{"formula": "adsorbed HF on Si-terminated NbSi₂(101̄2)", "xc": "rev-vdW-DF2", "ΔE_ZPE upon adsorption [eV]": 0.03, "net Bader charge of the adsorbate [e]": -0.09, "Δφ on adsorption at 1.53 nm² per adsorbate [eV]": 0.32, "largest harmonic frequency of the adsorbed species [1/cm]": 3528}
{"formula": "Cu(hfac)(cod) adsorbed on Al-terminated θ-CuAl2(001)", "case": "cod: 1,5-cyclooctadiene, hfac: hexafluoroacetylacetonate", "xc": "rev-vdW-DF2", "remark": "a bond is so stretched that an adsorbate may be little more than its pieces; some starts fell apart, so it may be short-lived", "ΔE_ZPE upon adsorption [eV]": -0.06, "net Bader charge of the adsorbate [e]": -2.54, "Δφ on adsorption at 1.83 nm² per adsorbate [eV]": -0.27, "largest harmonic frequency of the adsorbed species [1/cm]": 3102}